[HSEsol] Ba2Zn2SiGe (P-6m2): calculated bandgap = 0.0 eV